WTaS$_3$Se in P3m1, #156, neutral V$_\text{S}$ defect (site 2 of 6), 36 atoms/cell
functional: r2SCAN+D3(BJ)-ATM+SOC
density of states within about 0.4 eV of the Fermi level: 0.357 states/eV per atom

PtNiTe$_2$ in R3m, #160, Fe$_\text{Ni}$ defect, doped with 25% iron and biaxially strained by +1% in the (0001) plane
functional: vdW-DF
density of states within about 0.4 eV of the Fermi level: 0.613 states/eV per atom
spin polarisation near the Fermi level: -11.69 %
net spin moment of the cell: 2.391 μB
largest spin moment on one atom: 2.545 μB

ordered Ge$_{0.5}$Si$_3$Sn$_{0.5}$C$_3$ in Cm, #8, neutral V$_\text{Si}$ defect (site 3 of 6), 42 atoms/cell
functional: GGA-PBE
density of states within about 0.4 eV of the Fermi level: 0.200 states/eV per atom

ScVSe₂Te₂ in P6̄m2, bismuth on the selenium site, on 1 of 8 sublattice sites
functional: LDA
density of states within about 0.4 eV of the Fermi level: 0.783 states/eV per atom
net spin moment of the cell: 0.000 μB
largest spin moment on one atom: 0.000 μB

Hf$_4$CN$_3$ in Cmmm, #65, neutral V$_\text{Hf}$ defect (next to 1 C and 5 N), 32 atoms/cell
functional: LDA
density of states within about 0.4 eV of the Fermi level: 0.214 states/eV per atom

Ga$_7$AsSb$_6$ in Cm, #8, S$_\text{Sb}$ defect (site 3 of 6), 1/18 substitution
functional: GGA-PBE
remark: doubtful
density of states within about 0.4 eV of the Fermi level: 0.092 states/eV per atom

NaAlSi in P4/nmm, #129, Mg$_\text{Na}$ defect, doped with 25% magnesium
functional: GGA-PBEsol
density of states within about 0.4 eV of the Fermi level: 0.228 states/eV per atom

ordered Hf$_{0.5}$Ti$_{0.5}$Si$_2$ in F222, #22, neutral Ti$_\text{Si}$ defect (10-fold site), 36 atoms/cell
functional: GGA-PBEsol
density of states within about 0.4 eV of the Fermi level: 0.413 states/eV per atom